Formula; Space group; Theory; Remark; Longitudinal speed of sound in a polycrystal [km/s]; Transverse speed of sound in a polycrystal [km/s]; Elastic Debye temperature [K]
Sr4MnCuO6; C2/m; GGA-PBEsol; -; 5.415; 2.985; 407.6
Al1 Ga3 O10 Si2; Pnn2; GGA-PBEsol; -; 7.613; 4.190; 616.3
As2 Ga2 In1 P1; Cm; r²SCAN; -; 5.003; 2.886; 332.5
Cd1 O1 Sc3; Pm-3m; MACE-MPA-0 (machine-learned potential); -; 6.083; 3.729; 473.8
Ba1 La1 O4 Sr2; Cm; GGA-PBEsol; -; 5.258; 2.977; 379.3
ZrPtGe; F-43m; MACE-MPA-0 (machine-learned potential); -; 4.878; 2.357; 291.4
Ni6 Ta1 V1; Cmmm; HSE; -; 5.963; 3.125; 462.6
Au2 Hf3 Nb2 Ta1; I4mm; GGA-PBEsol; -; 3.956; 1.852; 234.5
Mg1 O6 Zn5; P31m; GGA-PBEsol; -; 6.113; 2.789; 410.5
V3Mo5; Im-3m; PET-OMat-S (machine-learned potential); -; 6.053; 2.845; 388.0
Zr6ZnAg; Pm-3; MACE-MPA-0 (machine-learned potential); -; 4.437; 2.289; 278.4
Co1 In4 Ni1 Y2; Amm2; GGA-PBEsol; -; 4.324; 2.276; 279.2
Li1 Os1 Si1 Ta1; F-43m; PET-OMat-S (machine-learned potential); -; 5.280; 2.893; 398.2
Co1 Ga2 Rh3; P2/m; GGA-PBEsol; doubtful: it relaxed to a cell whose proportions differ from the given one's by over 8%; 5.337; 2.426; 345.9
Ca1 La2 Ni2; Cmmm; GGA-PBEsol; -; 3.311; 1.628; 185.1
Ir1 Mg1 Rh1 Zr1; F-43m; SevenNet-l3i5 (machine-learned potential); -; 4.548; 1.911; 252.0
In1 Ir1 Ru1 Ti1; F-43m; PET-OMAD-S (machine-learned potential); -; 5.288; 2.838; 380.6
InAl4AsPSb3; Cm; GGA-PBEsol; -; 4.820; 2.673; 296.6
MgZnCd3Te5; P1; r²SCAN; -; 3.430; 1.720; 178.1
Mn1 Na2 S1 Sn1 Te3; Cm; GGA-PBEsol; -; 2.663; 1.167; 126.6
As3 B1 Ga2 In1 P1; Cm; GGA-PBEsol; -; 5.083; 2.911; 350.1
Ag1 Au1 Ca1 La1; F-43m; PET-OMat-S (machine-learned potential); -; 3.212; 1.637; 184.1
Zr2ScAl9; P-3m1; GGA-PBEsol; -; 7.117; 4.226; 543.0
Ce2 Co2 Ge1 Si5; Amm2; GGA-PBEsol; -; 6.008; 3.412; 449.2